DFT results

Q: What does hybrid DFT (HSE06) give for Al on Hf's site next to F on O's site in HfO2 (space group Pca21) (charge -1, spin 1/2, on the O site with 3 Hf at a mean 2.10 Å, about C1 symmetry, nucleus: Hf with 7 O at 2.05 to 2.28 Å, 3.24 Å from the atom with the most spin) (remark: hardly checked against measurements for such a metal; this charge is never the stable one; the electron may be partly the host's own; the orbital term is left out, and may be large; the isotropic part lacks core polarization)?
A: The principal component of A(¹⁷⁷Hf) with the smallest absolute value is -7.11 MHz, the ¹⁷⁷Hf principal hyperfine coupling constant (middle by magnitude) is -10.9 MHz and the principal component of A(¹⁷⁷Hf) with the largest absolute value is 14.8 MHz.